We ran MACE-MPA-0 (machine-learned potential) on monoclinic Al2Ga2B2Sb3P3 (C2) and found that its longitudinal speed of sound in a polycrystal is 5.276 km/s, its transverse speed of sound in a polycrystal is 2.718 km/s and its elastic Debye temperature is 327.4 K.